DFT results

compound & system & method & remark & result \\
\hline
Ru(c-CH$_{2}$CHCHCHCHCH)(C$_{6}$H$_{6}$)* → Ru(C$_{6}$H$_{6}$)* + c-CH$_{2}$CHCHCHCHCH* on Ru(10$\bar{1}$1) & - & harmonic transition-state theory on r2SCAN+rVV10//rev-vdW-DF2 & the same calculation in rev-vdW-DF2 missed its lab check on barriers & log10 of the forward rate constant in s⁻¹ (200 °C) 10.5; log10 of the forward rate constant in s⁻¹ (300 °C) 11.0; log10 of the forward rate constant in s⁻¹ (400 °C) 11.3; log10 of the backward rate constant in s⁻¹ (300 °C, per site at unit coverages) 8.7 \\
elementary step AlH(N(CH$_{3}$)$_{2}$)* → Al(N(CH$_{3}$)$_{2}$)* + H* over Mo(110) & - & harmonic transition-state theory on RPBE//rev-vdW-DF2 & a bond is so stretched that an adsorbate may be little more than its pieces & log10 of the forward rate constant in s⁻¹ (200 °C) 13.0; log10 of the forward rate constant in s⁻¹ (300 °C) 13.0; log10 of the forward rate constant in s⁻¹ (400 °C) 13.0 \\
HF* → F* + H* on F-precovered Rh(111) (13.9 F atoms/nm²) & supercell area of 1.01 nm² & harmonic transition-state theory on RPBE//rev-vdW-DF2 & an adsorbed state may be short-lived; the reactant is unbound in this method, so this means little & log10 of the forward rate constant in s⁻¹ (200 °C) -11.9; log10 of the forward rate constant in s⁻¹ (300 °C) -7.7; log10 of the forward rate constant in s⁻¹ (400 °C) -4.7 \\
dissociation of adsorbed C$_{2}$H$_{5}$ into adsorbed CH$_{3}$ and CH$_{2}$ on the Si-terminated C54 TiSi$_{2}$(111) surface & - & harmonic transition-state theory on RPBE//rev-vdW-DF2 & - & log10 of the forward rate constant in s⁻¹ (200 °C) -7.2; log10 of the forward rate constant in s⁻¹ (300 °C) -3.6; log10 of the forward rate constant in s⁻¹ (400 °C) -1.0; log10 of the backward rate constant in s⁻¹ (300 °C, per site at unit coverages) 0.0 \\
*Al(CH$_{3}$)I → *Al(CH$_{3}$) + *I on Al$_{3}$Ti(110) (Al-terminated) & - & harmonic transition-state theory on r2SCAN+rVV10//rev-vdW-DF2 & the same calculation in rev-vdW-DF2 missed its lab check on barriers & log10 of the forward rate constant in s⁻¹ (200 °C) 11.8; log10 of the forward rate constant in s⁻¹ (300 °C) 11.9; log10 of the forward rate constant in s⁻¹ (400 °C) 12.0; log10 of the backward rate constant in s⁻¹ (300 °C, per site at unit coverages) 12.1 \\
adsorbed BF + adsorbed H → adsorbed HF + adsorbed B over Ir(111) & - & harmonic transition-state theory on r2SCAN+rVV10//rev-vdW-DF2 & the same calculation in rev-vdW-DF2 missed its lab check on barriers; the saddle is only one stage's, and another may be higher; DFT didn't follow the whole path & log10 of the forward rate constant in s⁻¹ (200 °C, per site at unit coverages) -12.2; log10 of the forward rate constant in s⁻¹ (300 °C, per site at unit coverages) -7.8; log10 of the forward rate constant in s⁻¹ (400 °C, per site at unit coverages) -4.7; log10 of the backward rate constant in s⁻¹ (300 °C, per site at unit coverages) 11.2 \\
the reaction CH2CHCHCHCCH* → CHCHCHCHCCH* + H* on Al-terminated θ-CuAl2(001) & - & harmonic transition-state theory on optB88-vdW//rev-vdW-DF2 & the same calculation in rev-vdW-DF2 missed its lab check on barriers & log10 of the forward rate constant in s⁻¹ (200 °C) 0.8; log10 of the forward rate constant in s⁻¹ (300 °C) 2.9; log10 of the forward rate constant in s⁻¹ (400 °C) 4.5; log10 of the backward rate constant in s⁻¹ (300 °C, per site at unit coverages) 0.5; log10 of the reaction probability per collision from the gas (300 °C) 0.0 \\
the reaction SiI3OC(CH3)(CHC(CH3)(O))* → SiI2OC(CH3)(CHC(CH3)(O))* + I* on Co/Si-terminated CoSi(100) & - & harmonic transition-state theory on RPBE//rev-vdW-DF2 & a lower, chelated state may have been missed & log10 of the forward rate constant in s⁻¹ (200 °C) 11.6; log10 of the forward rate constant in s⁻¹ (300 °C) 11.9; log10 of the forward rate constant in s⁻¹ (400 °C) 12.1 \\
dissociation of adsorbed Al(C$_{2}$H$_{5}$)I into adsorbed Al(C$_{2}$H$_{5}$) and an adsorbed I atom on Al-terminated γ-TiAl(110) & - & harmonic transition-state theory on optB88-vdW//rev-vdW-DF2 & the same calculation in rev-vdW-DF2 missed its lab check on barriers & log10 of the forward rate constant in s⁻¹ (200 °C) 12.0; log10 of the forward rate constant in s⁻¹ (300 °C) 12.1; log10 of the forward rate constant in s⁻¹ (400 °C) 12.1; log10 of the backward rate constant in s⁻¹ (300 °C, per site at unit coverages) 12.1 \\
Nb(N(CH$_{3}$)$_{2}$)3* → Nb(N(CH$_{3}$)$_{2}$)2* + N(CH$_{3}$)$_{2}$* on the Si-terminated NbSi$_{2}$(10$\bar{1}$2) surface & - & harmonic transition-state theory on RPBE//rev-vdW-DF2 & the surface itself rearranges; the barrier may be too low, as DFT didn't follow the whole path & log10 of the forward rate constant in s⁻¹ (200 °C) 1.4; log10 of the forward rate constant in s⁻¹ (300 °C) 3.4; log10 of the forward rate constant in s⁻¹ (400 °C) 4.8; log10 of the backward rate constant in s⁻¹ (300 °C, per site at unit coverages) 1.3 \\
CHNCH(ads) → HCN(ads) + CH(ads) on Si-terminated t-MoSi$_{2}$(112) & - & harmonic transition-state theory on optB88-vdW//rev-vdW-DF2 & the same calculation in rev-vdW-DF2 missed its lab check on barriers; the surface itself rearranges & log10 of the forward rate constant in s⁻¹ (200 °C) 1.2; log10 of the forward rate constant in s⁻¹ (300 °C) 3.3; log10 of the forward rate constant in s⁻¹ (400 °C) 4.7; log10 of the backward rate constant in s⁻¹ (300 °C, per site at unit coverages) -5.2 \\
the reaction NH2* + O* → NH* + OH* on Ni-terminated δ-Ni2Si(100) (axes b < a < c) & - & harmonic transition-state theory on r2SCAN+rVV10//rev-vdW-DF2 & the same calculation in rev-vdW-DF2 missed its lab check on barriers; a lower minimum lies just before the saddle & log10 of the forward rate constant in s⁻¹ (200 °C, per site at unit coverages) 4.8; log10 of the forward rate constant in s⁻¹ (300 °C, per site at unit coverages) 6.4; log10 of the forward rate constant in s⁻¹ (400 °C, per site at unit coverages) 7.5 \\
SiCl$_{3}$OC(CH$_{3}$)(CHC(CH$_{3}$)(O))(a) fragmentation to acac(a) + SiCl$_{3}$(a) on (011)-oriented, Si-terminated RhSi (MnP type, axes chosen so that b < a < c) & acac: acetylacetonate & harmonic transition-state theory on RPBE//rev-vdW-DF2 & a lower, chelated state may have been missed & log10 of the forward rate constant in s⁻¹ (200 °C) -5.5; log10 of the forward rate constant in s⁻¹ (300 °C) -2.2; log10 of the forward rate constant in s⁻¹ (400 °C) 0.2 \\
elementary step MoO$_{2}$(NH)* → MoO$_{2}$N* + H* on β-Mo$_{2}$N(001) (Mo/N termination) & - & harmonic transition-state theory on r2SCAN+rVV10//rev-vdW-DF2 & the same calculation in rev-vdW-DF2 missed its lab check on barriers & log10 of the forward rate constant in s⁻¹ (200 °C) 0.8; log10 of the forward rate constant in s⁻¹ (300 °C) 3.0; log10 of the forward rate constant in s⁻¹ (400 °C) 4.5; log10 of the backward rate constant in s⁻¹ (300 °C, per site at unit coverages) 1.9 \\
elementary step CH$_{2}$NCHC(CH$_{2}$)O* + O* → CH$_{2}$C(O)CHNCH* + OH* on Cu(111) & - & harmonic transition-state theory on rev-vdW-DF2 & this method missed its lab check on barriers & log10 of the forward rate constant in s⁻¹ (200 °C, per site at unit coverages) 3.4; log10 of the forward rate constant in s⁻¹ (300 °C, per site at unit coverages) 5.1; log10 of the forward rate constant in s⁻¹ (400 °C, per site at unit coverages) 6.3; log10 of the backward rate constant in s⁻¹ (300 °C, per site at unit coverages) 5.6 \\
loss of one N atom from adsorbed CCHN to the Al/Ni-terminated NiAl(110) surface, leaving CHC* and N* & - & harmonic transition-state theory on r2SCAN+rVV10//rev-vdW-DF2 & the same calculation in rev-vdW-DF2 missed its lab check on barriers & log10 of the forward rate constant in s⁻¹ (200 °C) 0.2; log10 of the forward rate constant in s⁻¹ (300 °C) 2.6; log10 of the forward rate constant in s⁻¹ (400 °C) 4.2; log10 of the backward rate constant in s⁻¹ (300 °C, per site at unit coverages) -0.6 \\